With DFT (r2SCAN), we obtain for SrPbGeO$_5$ [No. 15] a mean Bader atomic volume of strontium of 16.9 Å^3, a mean Bader atomic volume of lead of 13.7 Å^3, a mean Bader atomic volume of germanium of 8.1 Å^3 and a mean Bader atomic volume of oxygen of 15.2 Å^3.